First-principles data

Q: What does ωB97X-D3(BJ) give for the reactant complex of the gas-phase abstraction Pt(MeCp)(CH3)3 + NH2 → Pt(MeCp)(CH2)(CH3)2 + NH3 (in the doublet electronic state)?
A: The C-H bond length (bond that breaks during the reaction) is 1.10 Å, the C-H Mayer bond order (bond broken by the reaction) is 0.95, the r(N–H) for the bond made in the reaction is 2.74 Å and the N-H Mayer bond order (bond formed by the reaction) is 0.00.

Task: estimate the ωB97X-D3(BJ) result for the transition state of the gas-phase abstraction Ni(acac)2 + Cl → Ni(CH3C(O)CHC(CH2)O)(acac) + HCl (quartet path; acac: acetylacetonate).
Answer: interatomic distance R(C-H) of the cleaving bond 1.30 Å, order of the breaking carbon-hydrogen bond from Mayer analysis 0.51, length of the forming Cl–H bond 1.53 Å and Mayer bond order of the incipient Cl···H bond 0.52

Task: estimate the PBE0-D3(BJ) result for gaseous SiI3OCH3.
Answer: bond length d(C–H) 1.09 Å, bond length d(C–O) 1.42 Å, bond length d(Si–O) 1.62 Å, shortest Si-I bond length 2.420 Å and longest Si–I bond distance 2.44 Å

Task: estimate the ωB97X-D3(BJ) result for the transition state of the gas-phase abstraction Ir(EtCp)(chd) + H → Ir(cyclo[C(CH2CH2)CHCHCHCH])(chd) + H2 (doublet path; chd: 1,3-cyclohexadiene).
Answer: interatomic distance R(C-H) of the cleaving bond 1.39 Å, order of the breaking carbon-hydrogen bond from Mayer analysis 0.44, forming H–H bond length 0.93 Å and H-H Mayer bond order (forming bond) 0.55